Simulation summary

1. Sn$_{3}$In$_{2}$AlIr$_{4}$ in P2/m: PBEsol+SOC (remark: doubtful: it includes the strain energy of another functional's geometry) energy of mixing from Ir4In3Sn3 and Ir4Al3Sn3 in the P2/m structure -20.65 meV/atom